Calculated properties

We ran r2SCAN+rVV10 on BF3 (P21/c) and found that its ΔHf is -3.0 eV/atom. When Gd2Zr2O5Se2 (I4/mmm) is calculated with HSE06, the theoretical smallest valence-to-conduction band separation at the same k-point is 2.72 eV. We ran r²SCAN on CoRh5 (P-3m1) and found that its volume is 13 A^3/atom. We ran r2SCAN+U on FeGeF6 (P-1) and found that its Fe 3d orbital occupancy per atom is 6.1, its centroid of the occupied Fe 3d PDOS (E_VBM = 0) is -3.29 eV, its Ge 4s orbital occupancy per atom is 0.5, its centroid of the occupied Ge 4s PDOS (E_VBM = 0) is -10.38 eV, its Ge 4p orbital occupancy per atom is 0.7 and its centroid of the occupied Ge 4p PDOS (E_VBM = 0) is -7.52 eV. We ran r2SCAN+rVV10 on Rb3Tl3MgBr8 (R-3m) and found that its volume is 39 A^3/atom. We ran r²SCAN on AgAl4 (Immm) and found that its imaginary part of the dielectric constant due to interband transitions at 0.5 eV is 105, its imaginary part of the dielectric constant due to interband transitions at 0.75 eV is 69, its imaginary part of the dielectric constant due to interband transitions at 1 eV is 44, its imaginary part of the dielectric constant due to interband transitions at 1.25 eV is 26, its imaginary part of the dielectric constant due to interband transitions at 1.5 eV is 21 and its imaginary part of the dielectric constant due to interband transitions at 2 eV is 26. When La7GaBi2N2 (I4/mmm) is calculated with r2SCAN+rVV10 (remark: metallic, and in good metals electrons carry most of the heat), the B/G ratio is 1.95, the speed of longitudinal sound waves is 3.81 km s⁻¹, the transverse speed of sound is 2.10 km s⁻¹, the average sound velocity is 2.34 km s⁻¹, the Debye temperature θD is 230 K and the lower limit of lattice thermal conductivity is 0.48 W/mK. We ran r²SCAN on KPuP2S7 (P21/c) and found that its P–S nearest-neighbor distance is 2.01 Å, its Pu–S nearest-neighbor distance is 2.88 Å and its K–S nearest-neighbor distance is 3.28 Å. We ran r²SCAN on ScMg5Cu6 (Cmmm) and found that its spectral reflectance R(λ) at 450 nm is 68 %, its spectral reflectance R(λ) at 550 nm is 75 %, its spectral reflectance R(λ) at 633 nm is 76 % and its spectral reflectance R(λ) at 650 nm is 76 %. When AgZn3Ga (Cmcm) is calculated with r²SCAN, the Zn–Ga nearest-neighbor distance is 2.60 Å, the Ag–Ga nearest-neighbor distance is 2.65 Å and the distance between nearest zinc atoms is 2.65 Å. When tetragonal tungsten bronze Ba3Nb5O15 is calculated with r²SCAN, the DOS at the Fermi level is 0.11 per eV per atom. We ran r²SCAN on Mg2Ir5AlP2 (P4/mbm) and found that its imaginary part of the dielectric constant due to interband transitions at 0.5 eV is 56, its imaginary part of the dielectric constant due to interband transitions at 0.75 eV is 41, its imaginary part of the dielectric constant due to interband transitions at 1 eV is 23, its imaginary part of the dielectric constant due to interband transitions at 1.25 eV is 19, its imaginary part of the dielectric constant due to interband transitions at 1.5 eV is 13 and its imaginary part of the dielectric constant due to interband transitions at 2 eV is 11. We ran r²SCAN on C15 NbCr2 and found that its L* value is 85, its CIELAB red-green coordinate a* is -3, its CIELAB b* is 3 and its CIELAB chroma C* is 4. When Cs3PrAc2O6 (C2/m) is calculated with r2SCAN shifted to the HSE06 gap, the static refractive index n(0) is 1.90, the high-frequency dielectric constant is 3.60, the n at 589 nm is 1.94, the long-wavelength refractive-index anisotropy is 0.053, the birefringence at 589 nm is 0.057 and the Abbe number is 34. We ran r²SCAN on CaLa2BiO6 (R3) and found that its electron effective mass m* is 23.00 mₑ. We ran r²SCAN on Co2RhSe4 (P-1) and found that its electric field gradient Vzz at Co is -4.62 ×10²¹ V/m², its Co quadrupolar asymmetry parameter ηQ is 0.51, its Co quadrupolar coupling constant CQ (absolute value) is 46.9 MHz, its Co NQR frequency ν_NQR (highest line) is 9.79 MHz, its electric field gradient Vzz at Rh is -3.19 ×10²¹ V/m² and its Rh quadrupolar asymmetry parameter ηQ is 0.40. When ThB12 (Fm-3m) is calculated with r²SCAN, the spectral reflectance R(λ) at 450 nm is 40 %, the spectral reflectance R(λ) at 550 nm is 47 %, the spectral reflectance R(λ) at 633 nm is 29 % and the spectral reflectance R(λ) at 650 nm is 26 %. When CaYbBr4 (Cmmm) is calculated with HSE06, the theoretical band-gap energy is 3.4 eV. We ran r²SCAN on LaMg4Cu2 (Cmmm) and found that its imaginary part of the dielectric constant due to interband transitions at 3 eV is 11 and its imaginary part of the dielectric constant due to interband transitions at 5 eV is 2.9. When KNaBeF4 (P21/m) is calculated with r2SCAN shifted to the HSE06 gap, the static refractive index n(0) is 1.36, the high-frequency dielectric constant is 1.86, the n at 589 nm is 1.37, the long-wavelength refractive-index anisotropy is 0.005, the birefringence at 589 nm is 0.005 and the Abbe number is 130. We ran r2SCAN+rVV10 on AuTe2Se (C2/m) and found that its Drude plasma energy ħΩ_p is 7.11 eV, its Fermi-surface rms average of vF is 10.0 ×10⁵ m/s, its product of electrical resistivity ρ and carrier mean free path λ is 10.4 ×10⁻¹⁶ Ω m², its lowest plasma frequency ωp is 5.45 eV, its largest principal value of ωp is 9.30 eV and its best-axis ρλ is 6.70 ×10⁻¹⁶ Ω m². When Ti5Cu (P-62m) is calculated with r²SCAN, the imaginary part of the dielectric constant due to interband transitions at 3 eV is 15 and the imaginary part of the dielectric constant due to interband transitions at 5 eV is 7.2. When Na2PbUBr8 (P2/m) is calculated with r2SCAN+U, the volume is 35 A^3/atom. When Nb2IrPd (P4/mmm) is calculated with r²SCAN, the volume is 16 A^3/atom.